## HfTaC2 [R-3m, No. 166]
SCAN results
mean density of states in a window of roughly ±0.4 eV centred on E_F: 0.253 states/eV per atom

## Li2FeNiO4 [I-4m2, No. 119], Ni_Li (q = 0) (site 2 of 2), 32-atom cell
PBEsol results
remark: doubtful
mean density of states in a window of roughly ±0.4 eV centred on E_F: 0.597 states/eV per atom
electron spin polarization in an energy window around E_F: -45.01 %
total magnetic moment per cell: 14.87 μ_B